Relaxed structures from a DFT study of interstitial Li at the C core of the basal 90° Shockley partial in SiC (P63mc)

They can include metastable forms and reference structures, such as a clean host or a free molecule. Learned potentials proposed many of the starting structures, and made any amorphous part.

The defect in the dipole's cell (C448LiSi448, net moment 1 μB), relaxed in r2SCAN:
897
Lattice="19.5304 -20.1947 -1.4829 17.7455 20.1947 1.5496 0 0 12.3107" pbc="T T T"
C 7.004 -2.984 -0.077
Si 5.315 -2.279 -0.093
C 19.107 -17.97 -0.025
Si 20.899 -17.345 -0.028
C 20.986 -15.451 -0.007
C 15.692 -15.424 -0.005
Si 17.462 -14.802 -0.002
Si 22.774 -14.824 -0.002
C 17.501 -12.908 0.017
C 22.816 -12.921 0.022
Si 15.736 -12.278 0.019
Si 21.041 -12.284 0.022
Si 26.389 -12.306 0.044
C 10.429 -10.418 0.026
C 15.737 -10.397 0.035
C 21.053 -10.39 0.039
C 26.4 -10.393 0.049
Si 13.963 -9.782 0.036
Si 19.272 -9.759 0.041
Si 24.619 -9.742 0.047
C 8.648 -7.955 0.007
Si 10.42 -7.363 0.039
C 31.814 -5.315 0.032
Si 6.931 -4.864 -0.029
Si 28.18 -4.562 0.039
C 33.74 -2.811 0.003
C 28.17 -2.593 0.014
Si 31.969 -2.145 -0.007
C 13.941 -7.901 0.053
C 19.25 -7.863 0.058
C 24.616 -7.828 0.06
C 29.973 -7.82 0.051
Si 15.697 -7.261 0.06
Si 21.022 -7.229 0.062
Si 26.4 -7.169 0.061
C 10.411 -5.511 0.063
C 15.644 -5.376 0.083
C 20.966 -5.339 0.08
C 26.383 -5.252 0.073
Si 12.139 -4.825 0.085
Si 17.393 -4.728 0.086
Si 22.737 -4.689 0.084
C 12.081 -2.934 0.13
C 17.276 -2.835 0.107
C 22.616 -2.799 0.107
Si 15.485 -2.221 0.12
Si 20.792 -2.185 0.105
Si 26.216 -2.063 0.111
C 15.256 -0.334 0.146
C 20.565 -0.303 0.119
Si 18.768 0.322 0.116
Si 10.317 -2.419 0.16
C 25.813 -0.221 0.235
Si 13.442 0.28 0.201
Si 24.036 0.364 0.156
C 9.895 -0.578 0.457
C 8.305 -0.577 1.123
C 2.922 -0.321 1.422
C 29.642 -0.19 1.376
Si 4.733 0.289 1.386
C 4.938 2.179 1.431
Si 6.773 2.766 1.443
Si 18.244 -17.333 1.516
C 23.659 -15.471 1.532
C 18.331 -15.441 1.534
Si 14.832 -14.779 1.537
Si 20.11 -14.811 1.536
Si 7.766 -7.358 1.54
C 7.778 -5.499 1.524
C 4.43 -2.884 1.457
C 31.003 -2.757 1.543
Si 7.887 -2.413 1.454
Si 2.705 -2.219 1.459
Si 34.669 -2.184 1.536
Si 29.21 -2.036 1.521
C 34.887 -0.291 1.508
Si 36.683 0.333 1.513
Si 31.416 0.384 1.465
C 31.591 2.275 1.516
Si 33.359 2.88 1.525
Si 28.166 3.012 1.536
C 6.823 4.673 1.489
Si 29.948 5.445 1.549
C 12.207 9.782 1.549
Si 10.43 10.447 1.542
C 15.8 12.31 1.532
C 21.099 12.281 1.535
Si 17.583 12.931 1.529
Si 22.87 12.879 1.537
Si 12.242 12.981 1.53
C 17.644 14.823 1.51
C 22.906 14.759 1.514
Si 19.432 15.448 1.504
Si 14.098 15.488 1.509
C 19.554 17.347 1.475
Si 17.808 17.994 1.478
C 14.859 -12.894 1.555
C 20.153 -12.913 1.557
C 25.49 -12.945 1.574
Si 13.091 -12.276 1.557
Si 18.383 -12.283 1.559
Si 23.712 -12.291 1.566
C 13.089 -10.407 1.571
C 18.389 -10.394 1.576
C 23.726 -10.388 1.581
Si 11.313 -9.812 1.568
Si 16.613 -9.766 1.578
Si 21.942 -9.752 1.582
Si 27.292 -9.739 1.592
C 11.302 -7.947 1.579
C 16.588 -7.876 1.596
C 21.928 -7.85 1.598
C 27.296 -7.814 1.597
Si 13.054 -7.302 1.594
Si 18.352 -7.243 1.6
Si 23.707 -7.204 1.601
Si 29.079 -7.16 1.589
C 13.018 -5.425 1.619
C 18.293 -5.355 1.62
C 23.664 -5.309 1.618
C 29.093 -5.23 1.58
Si 9.542 -4.928 1.605
Si 14.753 -4.755 1.627
Si 20.054 -4.712 1.623
Si 30.925 -4.653 1.569
Si 25.445 -4.638 1.62
C 19.93 -2.821 1.642
C 25.346 -2.745 1.648
Si 18.126 -2.202 1.646
Si 23.484 -2.151 1.649
C 15.937 2.203 1.642
C 21.245 2.229 1.631
C 26.429 2.386 1.623
Si 12.316 2.776 1.646
Si 17.704 2.838 1.631
Si 22.989 2.872 1.629
C 12.24 4.676 1.599
C 17.615 4.727 1.604
C 22.92 4.759 1.602
C 28.18 4.866 1.55
Si 8.626 5.298 1.563
Si 14.027 5.337 1.599
Si 19.383 5.364 1.6
Si 24.667 5.424 1.591
C 8.637 7.224 1.552
C 13.993 7.243 1.575
C 19.339 7.257 1.579
C 24.643 7.298 1.577
C 29.955 7.318 1.565
Si 12.208 7.872 1.568
Si 17.561 7.88 1.575
Si 22.871 7.889 1.576
Si 28.18 7.915 1.567
C 17.551 9.771 1.556
C 22.856 9.764 1.562
Si 15.778 10.41 1.551
Si 21.089 10.393 1.555
Si 26.398 10.374 1.567
C 9.557 -3.095 1.67
C 14.65 -2.86 1.656
Si 12.869 -2.264 1.68
C 17.915 -0.316 1.658
C 23.2 -0.278 1.686
Si 16.11 0.309 1.676
Si 21.412 0.337 1.66
C 10.519 2.087 1.652
C 12.576 -0.377 1.759
Si 26.632 0.529 1.811
Si 10.709 0.182 1.896
Si 7.484 0.202 2.764
C 5.616 -0.365 2.882
Si 28.818 0.54 2.885
Si 20.9 -17.344 3.049
Si 6.932 -4.863 3.05
C 7.007 -2.987 3.001
Si 5.328 -2.262 2.981
C 32.25 -0.262 3.014
Si 2.065 0.32 2.97
Si 34.038 0.348 3.044
C 7.687 2.101 2.965
C 2.243 2.212 2.988
Si 4.053 2.828 2.982
Si 5.929 5.335 3.034
C 20.287 14.804 3.048
Si 22.065 15.412 3.047
Si 16.777 15.465 3.045
C 16.897 17.362 3.022
C 19.107 -17.97 3.052
C 20.987 -15.451 3.071
C 15.692 -15.424 3.073
Si 17.462 -14.802 3.076
Si 22.775 -14.824 3.075
C 17.501 -12.908 3.094
C 22.817 -12.921 3.1
Si 15.736 -12.278 3.096
Si 21.041 -12.284 3.099
Si 26.389 -12.308 3.121
C 10.429 -10.418 3.104
C 15.737 -10.397 3.113
C 21.053 -10.39 3.117
C 26.4 -10.393 3.127
Si 13.963 -9.782 3.114
Si 19.272 -9.759 3.119
Si 24.619 -9.742 3.124
C 8.648 -7.955 3.084
C 13.941 -7.901 3.13
C 19.25 -7.863 3.136
C 24.616 -7.828 3.137
C 29.973 -7.82 3.129
Si 10.421 -7.363 3.118
Si 15.696 -7.261 3.138
Si 21.022 -7.229 3.14
Si 26.399 -7.168 3.139
C 10.412 -5.511 3.142
C 31.814 -5.315 3.11
Si 28.18 -4.562 3.117
C 33.74 -2.811 3.081
C 28.17 -2.593 3.091
Si 31.969 -2.145 3.071
C 34.21 2.24 3.062
C 29.01 2.396 3.058
Si 9.546 2.697 3.14
Si 30.765 2.938 3.061
C 9.529 4.629 3.114
C 14.937 4.712 3.143
C 20.275 4.737 3.142
C 25.546 4.828 3.131
C 30.815 4.816 3.084
Si 11.324 5.304 3.129
Si 16.714 5.355 3.138
Si 22.034 5.378 3.137
Si 27.302 5.459 3.097
C 11.312 7.224 3.107
C 16.672 7.253 3.117
C 21.996 7.266 3.118
C 27.295 7.324 3.105
Si 9.533 7.875 3.092
Si 14.888 7.877 3.112
Si 20.222 7.881 3.115
Si 25.521 7.906 3.113
C 9.538 9.793 3.081
C 14.883 9.774 3.092
C 20.207 9.766 3.097
C 25.511 9.77 3.106
Si 13.106 10.422 3.086
Si 18.439 10.402 3.091
Si 23.738 10.38 3.098
C 13.127 12.331 3.071
C 18.457 12.298 3.072
C 23.739 12.255 3.08
Si 14.92 12.947 3.068
Si 20.232 12.914 3.07
C 14.976 14.841 3.05
C 15.643 -5.375 3.161
C 20.966 -5.339 3.158
C 26.383 -5.252 3.15
Si 12.139 -4.823 3.162
Si 17.392 -4.728 3.163
Si 22.737 -4.689 3.162
C 12.082 -2.934 3.209
C 17.274 -2.835 3.184
C 22.616 -2.799 3.184
Si 10.32 -2.413 3.237
Si 15.482 -2.22 3.197
Si 20.792 -2.185 3.182
Si 26.216 -2.063 3.188
C 15.251 -0.333 3.223
C 20.565 -0.303 3.196
Si 18.768 0.322 3.194
Si 24.036 0.364 3.234
C 13.248 2.172 3.194
C 18.603 2.215 3.172
C 23.863 2.258 3.172
Si 15.025 2.821 3.177
Si 20.359 2.85 3.167
Si 25.572 2.96 3.16
C 25.813 -0.221 3.313
Si 13.43 0.279 3.272
C 9.894 -0.576 3.532
C 8.308 -0.563 4.185
Si 4.753 0.29 4.45
C 4.435 -2.88 4.53
Si 7.888 -2.4 4.524
Si 2.709 -2.217 4.534
C 2.931 -0.32 4.496
C 29.641 -0.19 4.453
Si 31.416 0.384 4.543
C 4.94 2.182 4.51
Si 6.776 2.77 4.515
C 18.008 19.891 4.533
Si 18.244 -17.333 4.594
C 23.66 -15.471 4.61
C 18.331 -15.441 4.611
Si 14.832 -14.779 4.615
Si 20.109 -14.811 4.613
C 14.859 -12.894 4.632
C 20.153 -12.912 4.634
Si 13.091 -12.276 4.634
Si 18.383 -12.283 4.636
Si 23.712 -12.29 4.644
C 13.089 -10.407 4.649
Si 11.313 -9.812 4.646
Si 7.767 -7.358 4.617
C 7.779 -5.5 4.601
Si 30.925 -4.653 4.647
C 31.003 -2.757 4.621
Si 34.669 -2.184 4.614
Si 29.21 -2.036 4.599
C 34.886 -0.291 4.586
Si 36.682 0.333 4.591
C 31.591 2.275 4.594
Si 33.359 2.88 4.603
Si 28.166 3.011 4.613
C 6.823 4.677 4.57
C 28.18 4.866 4.628
Si 8.627 5.296 4.632
Si 29.948 5.445 4.627
C 8.638 7.224 4.629
C 29.955 7.318 4.643
Si 12.207 7.872 4.644
Si 28.18 7.915 4.645
C 12.207 9.782 4.627
C 17.551 9.771 4.633
C 22.856 9.764 4.639
Si 10.431 10.448 4.619
Si 15.778 10.41 4.628
Si 21.089 10.393 4.633
Si 26.398 10.374 4.644
C 15.8 12.31 4.61
C 21.099 12.281 4.613
Si 17.583 12.931 4.607
Si 22.87 12.879 4.615
Si 12.242 12.981 4.607
C 17.644 14.823 4.587
C 22.907 14.758 4.592
Si 19.432 15.448 4.583
Si 14.098 15.488 4.586
C 19.553 17.347 4.554
Si 17.808 17.995 4.556
C 25.49 -12.943 4.653
C 18.389 -10.394 4.654
C 23.726 -10.387 4.659
Si 16.613 -9.766 4.655
Si 21.942 -9.752 4.659
Si 27.291 -9.738 4.669
C 11.302 -7.947 4.657
C 16.588 -7.875 4.674
C 21.928 -7.85 4.676
C 27.296 -7.814 4.675
Si 13.054 -7.302 4.671
Si 18.352 -7.243 4.678
Si 23.707 -7.204 4.679
Si 29.079 -7.16 4.667
C 13.018 -5.425 4.697
C 18.293 -5.355 4.698
C 23.664 -5.309 4.695
C 29.093 -5.23 4.657
Si 9.542 -4.923 4.682
Si 14.752 -4.754 4.704
Si 20.054 -4.712 4.701
Si 25.445 -4.638 4.698
C 9.556 -3.089 4.747
C 14.649 -2.859 4.734
C 19.93 -2.821 4.72
C 25.346 -2.745 4.726
Si 18.125 -2.201 4.723
Si 23.484 -2.151 4.726
C 17.914 -0.316 4.735
Si 21.412 0.337 4.737
C 10.513 2.086 4.717
C 15.94 2.203 4.719
C 21.245 2.229 4.709
C 26.429 2.386 4.701
Si 12.31 2.774 4.718
Si 17.705 2.838 4.708
Si 22.989 2.872 4.706
C 12.239 4.676 4.676
C 17.616 4.727 4.681
C 22.92 4.759 4.679
Si 14.026 5.336 4.675
Si 19.383 5.364 4.677
Si 24.667 5.424 4.669
C 13.993 7.242 4.653
C 19.34 7.257 4.657
C 24.643 7.298 4.655
Si 17.561 7.88 4.652
Si 22.871 7.889 4.654
Si 12.869 -2.262 4.757
C 12.575 -0.376 4.838
C 23.2 -0.278 4.763
Si 16.108 0.309 4.751
Si 26.632 0.529 4.889
Si 10.708 0.186 4.968
Si 7.488 0.203 5.822
C 5.619 -0.363 5.958
Si 2.069 0.32 6.043
Si 28.818 0.54 5.962
C 7.69 2.103 6.045
C 19.107 -17.97 6.129
Si 20.899 -17.344 6.125
C 20.986 -15.451 6.148
Si 6.932 -4.862 6.124
C 7.007 -2.986 6.072
Si 5.329 -2.26 6.055
Si 31.968 -2.145 6.149
C 32.249 -0.261 6.091
Si 34.038 0.348 6.121
C 2.245 2.212 6.066
C 34.21 2.24 6.14
C 29.01 2.396 6.136
Si 4.055 2.828 6.056
Si 30.765 2.938 6.139
Si 5.929 5.337 6.109
C 13.127 12.332 6.149
C 18.457 12.298 6.149
Si 14.92 12.947 6.145
Si 20.233 12.914 6.148
C 14.976 14.841 6.128
C 20.288 14.805 6.126
Si 22.067 15.416 6.122
Si 16.776 15.465 6.123
C 16.897 17.362 6.1
C 15.692 -15.424 6.15
Si 17.462 -14.802 6.153
Si 22.775 -14.824 6.152
C 17.501 -12.908 6.172
C 22.816 -12.92 6.178
Si 15.736 -12.278 6.174
Si 21.041 -12.284 6.177
Si 26.388 -12.303 6.197
C 10.429 -10.418 6.182
C 15.737 -10.397 6.191
C 21.053 -10.39 6.194
C 26.399 -10.391 6.204
Si 13.963 -9.782 6.191
Si 19.272 -9.759 6.196
Si 24.619 -9.741 6.202
C 8.648 -7.955 6.162
C 13.941 -7.901 6.208
C 19.25 -7.863 6.214
C 24.616 -7.827 6.215
C 29.973 -7.82 6.207
Si 10.42 -7.362 6.195
Si 15.696 -7.261 6.215
Si 21.022 -7.228 6.217
Si 26.399 -7.168 6.216
C 10.412 -5.51 6.219
C 15.643 -5.375 6.238
C 20.966 -5.339 6.235
C 26.383 -5.252 6.228
C 31.814 -5.315 6.188
Si 12.139 -4.822 6.24
Si 17.392 -4.728 6.241
Si 22.737 -4.689 6.239
Si 28.18 -4.562 6.195
C 33.74 -2.811 6.158
C 28.17 -2.593 6.169
C 23.863 2.258 6.249
Si 9.548 2.702 6.196
Si 20.359 2.85 6.244
Si 25.572 2.96 6.238
C 9.53 4.633 6.189
C 14.939 4.713 6.219
C 20.275 4.737 6.22
C 25.546 4.828 6.209
C 30.815 4.816 6.161
Si 11.326 5.307 6.203
Si 16.715 5.356 6.215
Si 22.034 5.378 6.215
Si 27.302 5.459 6.175
C 11.312 7.226 6.185
C 16.672 7.253 6.194
C 21.996 7.266 6.196
C 27.295 7.324 6.182
Si 9.534 7.878 6.166
Si 14.889 7.878 6.188
Si 20.222 7.881 6.193
Si 25.521 7.906 6.19
C 9.538 9.795 6.158
C 14.883 9.775 6.169
C 20.207 9.766 6.175
C 25.511 9.77 6.184
Si 13.107 10.423 6.163
Si 18.439 10.403 6.169
Si 23.738 10.38 6.176
C 23.739 12.255 6.158
C 12.082 -2.933 6.287
C 17.274 -2.835 6.262
C 22.616 -2.798 6.262
Si 10.321 -2.411 6.313
Si 15.482 -2.22 6.274
Si 20.792 -2.185 6.26
Si 26.216 -2.063 6.266
C 15.252 -0.333 6.3
C 20.565 -0.303 6.274
Si 13.433 0.28 6.346
Si 18.768 0.322 6.271
Si 24.036 0.364 6.312
C 13.253 2.173 6.266
C 18.603 2.215 6.25
Si 15.028 2.822 6.252
C 25.813 -0.221 6.391
C 9.893 -0.573 6.614
C 8.306 -0.569 7.25
C 29.641 -0.19 7.531
Si 4.748 0.29 7.519
C 4.434 -2.88 7.605
Si 7.886 -2.408 7.595
Si 2.709 -2.217 7.61
C 2.93 -0.32 7.572
Si 31.416 0.384 7.62
C 4.943 2.182 7.589
Si 6.778 2.771 7.586
C 6.826 4.677 7.649
C 19.554 17.347 7.63
Si 17.809 17.995 7.633
C 18.01 19.891 7.61
Si 18.244 -17.333 7.671
C 23.66 -15.471 7.687
C 18.331 -15.441 7.689
Si 14.832 -14.779 7.692
Si 20.109 -14.811 7.691
C 14.859 -12.894 7.71
C 20.153 -12.913 7.712
C 25.49 -12.941 7.73
Si 13.091 -12.276 7.712
Si 18.383 -12.283 7.714
Si 23.711 -12.289 7.722
C 13.089 -10.407 7.726
C 18.389 -10.394 7.731
C 23.726 -10.387 7.737
Si 11.313 -9.812 7.724
Si 16.613 -9.766 7.733
Si 21.942 -9.751 7.737
Si 27.291 -9.738 7.747
C 11.302 -7.947 7.734
Si 7.767 -7.358 7.694
Si 13.054 -7.302 7.749
Si 29.079 -7.16 7.745
C 7.779 -5.498 7.678
C 29.093 -5.23 7.735
Si 30.925 -4.653 7.724
C 31.003 -2.757 7.698
Si 34.669 -2.184 7.691
Si 29.21 -2.036 7.677
C 34.887 -0.291 7.663
Si 36.683 0.333 7.667
C 31.591 2.275 7.672
Si 33.359 2.88 7.681
Si 28.166 3.011 7.691
C 28.18 4.866 7.705
Si 8.625 5.312 7.698
Si 24.667 5.424 7.747
Si 29.948 5.445 7.704
C 8.637 7.231 7.704
C 13.995 7.245 7.73
C 19.34 7.258 7.734
C 24.643 7.298 7.732
C 29.955 7.318 7.72
Si 12.21 7.876 7.719
Si 17.561 7.881 7.73
Si 22.871 7.889 7.732
Si 28.18 7.915 7.723
C 12.208 9.784 7.704
C 17.551 9.771 7.711
C 22.856 9.764 7.717
Si 10.431 10.448 7.697
Si 15.778 10.41 7.705
Si 21.089 10.393 7.711
Si 26.398 10.374 7.722
C 15.8 12.311 7.687
C 21.099 12.281 7.69
Si 17.584 12.931 7.685
Si 22.87 12.88 7.692
Si 12.242 12.981 7.685
C 17.644 14.824 7.665
C 22.907 14.759 7.669
Si 19.432 15.449 7.659
Si 14.098 15.488 7.664
C 16.588 -7.875 7.751
C 21.928 -7.85 7.753
C 27.296 -7.814 7.753
Si 18.352 -7.243 7.756
Si 23.707 -7.204 7.757
C 13.018 -5.425 7.775
C 18.293 -5.355 7.775
C 23.664 -5.309 7.773
Si 9.542 -4.924 7.759
Si 14.753 -4.754 7.782
Si 20.054 -4.712 7.778
Si 25.445 -4.638 7.775
C 9.556 -3.088 7.824
C 14.649 -2.859 7.812
C 19.93 -2.821 7.797
C 25.346 -2.745 7.803
Si 12.869 -2.262 7.833
Si 18.126 -2.201 7.801
Si 23.484 -2.151 7.804
C 17.914 -0.316 7.812
C 23.2 -0.278 7.841
Si 16.109 0.309 7.828
Si 21.412 0.337 7.815
C 10.532 2.097 7.776
C 15.938 2.203 7.797
C 21.245 2.229 7.787
C 26.429 2.386 7.778
Si 12.327 2.781 7.787
Si 17.705 2.838 7.786
Si 22.989 2.872 7.784
C 12.244 4.681 7.752
C 17.615 4.727 7.759
C 22.92 4.759 7.757
Si 14.03 5.34 7.751
Si 19.383 5.364 7.755
C 12.577 -0.374 7.915
Si 10.716 0.19 8.041
Si 26.632 0.529 7.967
Si 7.461 0.167 8.864
C 5.608 -0.367 9.032
Si 28.818 0.54 9.04
C 7.005 -2.988 9.149
Si 5.324 -2.268 9.132
Si 2.067 0.32 9.119
C 7.702 2.108 9.122
C 2.242 2.212 9.142
Si 4.048 2.829 9.13
C 19.107 -17.97 9.207
Si 20.899 -17.345 9.204
C 20.986 -15.451 9.226
C 15.692 -15.424 9.228
Si 17.462 -14.802 9.231
Si 22.774 -14.824 9.23
C 17.501 -12.908 9.25
C 8.648 -7.954 9.24
Si 6.931 -4.865 9.201
C 33.74 -2.811 9.236
C 28.17 -2.593 9.247
Si 31.969 -2.145 9.226
C 32.25 -0.262 9.169
Si 34.038 0.349 9.199
C 34.21 2.24 9.217
C 29.01 2.396 9.213
Si 9.602 2.792 9.212
Si 30.765 2.938 9.216
C 30.815 4.816 9.239
Si 5.927 5.342 9.184
Si 9.534 7.878 9.246
C 9.538 9.794 9.237
C 14.883 9.775 9.248
Si 13.107 10.423 9.241
Si 18.439 10.403 9.247
C 13.127 12.332 9.227
C 18.457 12.298 9.227
C 23.739 12.256 9.236
Si 14.92 12.948 9.223
Si 20.233 12.914 9.225
C 14.977 14.842 9.206
C 20.288 14.805 9.203
Si 22.066 15.415 9.198
Si 16.777 15.465 9.2
C 16.897 17.363 9.177
C 22.817 -12.92 9.255
Si 15.736 -12.278 9.252
Si 21.041 -12.284 9.255
Si 26.388 -12.306 9.277
C 10.429 -10.418 9.259
C 15.737 -10.397 9.268
C 21.053 -10.39 9.272
C 26.4 -10.393 9.282
Si 13.963 -9.782 9.269
Si 19.272 -9.759 9.274
Si 24.619 -9.742 9.28
C 13.941 -7.901 9.285
C 19.25 -7.863 9.291
C 24.616 -7.828 9.293
C 29.973 -7.82 9.285
Si 10.42 -7.363 9.272
Si 15.697 -7.261 9.293
Si 21.022 -7.228 9.295
Si 26.399 -7.168 9.294
C 10.411 -5.51 9.296
C 15.644 -5.376 9.316
C 20.966 -5.339 9.313
C 26.383 -5.252 9.306
C 31.814 -5.315 9.265
Si 12.139 -4.824 9.317
Si 17.393 -4.728 9.318
Si 22.737 -4.689 9.317
Si 28.18 -4.562 9.273
C 17.275 -2.835 9.339
C 22.616 -2.798 9.34
Si 20.792 -2.185 9.338
Si 26.216 -2.063 9.344
Si 18.768 0.322 9.349
C 13.247 2.173 9.347
C 18.603 2.215 9.328
C 23.863 2.258 9.327
Si 15.028 2.822 9.332
Si 20.359 2.85 9.322
Si 25.572 2.96 9.316
C 9.539 4.669 9.258
C 14.938 4.713 9.298
C 20.275 4.737 9.298
C 25.546 4.828 9.287
Si 11.341 5.324 9.28
Si 16.715 5.356 9.294
Si 22.033 5.378 9.293
Si 27.302 5.459 9.253
C 11.316 7.234 9.262
C 16.672 7.253 9.272
C 21.996 7.266 9.274
C 27.295 7.324 9.26
Si 14.889 7.878 9.266
Si 20.222 7.881 9.27
Si 25.521 7.906 9.268
C 20.207 9.766 9.252
C 25.511 9.77 9.262
Si 23.738 10.38 9.254
C 12.081 -2.932 9.364
Si 10.318 -2.415 9.391
Si 15.484 -2.221 9.351
C 15.255 -0.333 9.377
C 20.565 -0.303 9.352
Si 13.441 0.281 9.419
Si 24.036 0.364 9.389
C 25.812 -0.221 9.468
C 9.901 -0.568 9.699
C 8.273 -0.585 10.327
C 2.928 -0.32 10.65
C 29.642 -0.19 10.609
Si 4.742 0.288 10.599
Li 8.709 1.291 10.63
Si 18.244 -17.333 10.749
C 4.432 -2.883 10.684
Si 7.879 -2.418 10.678
Si 2.707 -2.219 10.688
C 34.887 -0.291 10.741
Si 36.683 0.333 10.745
Si 31.416 0.384 10.698
C 4.931 2.18 10.664
C 31.591 2.275 10.749
Si 6.74 2.794 10.67
C 6.822 4.683 10.726
C 17.644 14.824 10.743
C 22.906 14.758 10.746
Si 19.432 15.449 10.737
Si 14.098 15.488 10.742
C 19.554 17.347 10.707
Si 17.808 17.995 10.71
C 18.009 19.891 10.687
C 23.659 -15.471 10.765
C 18.331 -15.441 10.766
Si 14.832 -14.779 10.77
Si 20.109 -14.811 10.769
C 14.859 -12.894 10.788
C 20.153 -12.913 10.79
C 25.49 -12.942 10.809
Si 13.091 -12.276 10.79
Si 18.383 -12.283 10.792
Si 23.711 -12.29 10.8
C 13.089 -10.407 10.804
C 18.389 -10.394 10.809
C 23.726 -10.387 10.814
Si 11.313 -9.812 10.801
Si 16.613 -9.766 10.811
Si 21.942 -9.752 10.815
Si 27.291 -9.739 10.825
C 11.302 -7.947 10.811
C 16.588 -7.875 10.829
C 21.928 -7.85 10.831
C 27.296 -7.814 10.83
Si 7.766 -7.358 10.773
Si 13.054 -7.302 10.826
Si 18.352 -7.243 10.833
Si 23.707 -7.204 10.835
Si 29.079 -7.16 10.822
C 7.778 -5.498 10.756
C 29.093 -5.23 10.813
Si 9.541 -4.926 10.836
Si 30.925 -4.653 10.802
C 31.003 -2.757 10.776
Si 34.669 -2.184 10.769
Si 29.21 -2.036 10.754
Si 33.359 2.88 10.758
Si 28.166 3.012 10.769
C 12.239 4.679 10.831
C 17.615 4.727 10.837
C 22.92 4.759 10.835
C 28.18 4.866 10.783
Si 8.628 5.302 10.792
Si 14.029 5.339 10.831
Si 19.383 5.364 10.833
Si 24.667 5.424 10.825
Si 29.948 5.445 10.782
C 8.638 7.224 10.785
C 13.994 7.244 10.808
C 19.339 7.257 10.812
C 24.643 7.298 10.81
C 29.955 7.318 10.798
Si 12.209 7.876 10.801
Si 17.561 7.88 10.808
Si 22.871 7.889 10.81
Si 28.18 7.915 10.8
C 12.208 9.784 10.783
C 17.551 9.771 10.789
C 22.856 9.764 10.795
Si 10.43 10.448 10.776
Si 15.778 10.41 10.784
Si 21.089 10.393 10.788
Si 26.398 10.374 10.8
C 15.8 12.311 10.765
C 21.099 12.28 10.768
Si 17.583 12.931 10.762
Si 22.87 12.879 10.769
Si 12.242 12.981 10.763
C 13.018 -5.425 10.852
C 18.293 -5.355 10.853
C 23.664 -5.309 10.851
Si 14.754 -4.757 10.859
Si 20.054 -4.712 10.856
Si 25.445 -4.638 10.853
C 9.553 -3.09 10.901
C 14.654 -2.862 10.889
C 19.93 -2.821 10.875
C 25.346 -2.745 10.881
Si 12.876 -2.273 10.912
Si 18.126 -2.202 10.879
Si 23.484 -2.151 10.882
C 17.914 -0.316 10.891
C 23.2 -0.278 10.919
Si 16.11 0.309 10.907
Si 21.412 0.337 10.893
C 10.516 2.097 10.877
C 15.938 2.203 10.875
C 21.245 2.229 10.865
C 26.429 2.386 10.856
Si 12.321 2.781 10.874
Si 17.705 2.838 10.864
Si 22.989 2.872 10.862
C 12.601 -0.383 10.993
Si 26.632 0.529 11.044
Si 10.774 0.151 11.139
C 5.576 -0.38 12.126
Si 7.39 0.138 12.062
Si 28.818 0.54 12.118
C 32.25 -0.262 12.247
Si 2.067 0.319 12.2
C 7.679 2.08 12.191
C 2.242 2.211 12.221
Si 4.047 2.828 12.216
Si 34.038 0.348 12.277
C 34.21 2.24 12.295
C 29.01 2.396 12.291
Si 30.765 2.938 12.294
C 9.531 4.637 12.349
C 30.815 4.816 12.317
Si 5.927 5.341 12.269
Si 27.302 5.459 12.33
C 11.313 7.226 12.34
C 16.672 7.253 12.35
C 27.295 7.324 12.338
Si 9.533 7.875 12.326
Si 14.888 7.877 12.345
Si 20.222 7.881 12.348
Si 25.521 7.906 12.346
C 9.538 9.793 12.314
C 14.883 9.775 12.325
C 20.207 9.766 12.33
C 25.511 9.77 12.339
Si 13.107 10.423 12.32
Si 18.439 10.402 12.325
Si 23.738 10.38 12.331
C 13.127 12.332 12.304
C 18.457 12.298 12.305
C 23.739 12.256 12.313
Si 14.92 12.947 12.301
Si 20.232 12.914 12.303
C 14.977 14.842 12.283
C 20.287 14.804 12.281
Si 22.065 15.412 12.276
Si 16.777 15.465 12.278
C 16.898 17.362 12.255
C 13.246 2.172 12.426
C 18.603 2.215 12.406
C 23.863 2.258 12.405
Si 9.578 2.726 12.408
Si 15.026 2.822 12.41
Si 20.359 2.85 12.4
Si 25.572 2.96 12.393
C 14.937 4.712 12.376
C 20.275 4.737 12.375
C 25.546 4.828 12.364
Si 11.33 5.31 12.363
Si 16.714 5.355 12.372
Si 22.033 5.378 12.37
C 21.996 7.266 12.351
C 18.009 19.89 13.765
